Computed values

When an O atom (bonded to 2 Ga and 1 Zn; to 2 Ga and 2 Zn without the defect; 2.68 Å from the defect) at an O vacancy holding one H (charge +1; as H on metal; the missing O was bonded to 2 Ga and 2 Zn; nearest metals Ga at 2.2 Å, Zn at 2.4 Å, Ga at 2.4 Å, Zn at 2.6 Å and Ga at 3.5 Å) in amorphous gallium-zinc oxide (2:1 Ga:Zn) is calculated with r²SCAN (remark: not checked against measurements; a learned potential made the glass; without the cell's charged background, about 0.2 eV higher per unit of positive charge; with the core hole its sign may differ), the initial-state O 1s binding-energy shift (relative to its element's mean in the defect-free film) is 0.16 eV and the initial-state O 1s binding-energy shift (relative to the same atom without the defect) is 0.20 eV.
When the ligand transfer F* + Ga(NMe2)3 → NMe2* + GaF(NMe2)2, which hands NMe2 to a top In atom (originally bonded to 3 O and 3 F) on In₂O₃(111) (bixbyite, Ia-3, fluorinated surface, 3.4 F/nm²) (lateral cell area of 1.78 nm²) is calculated with r2SCAN+rVV10 (remark: its electronic state is in doubt; the product has a lower form), the length of the new N-In bond in the product is 2.29 Å.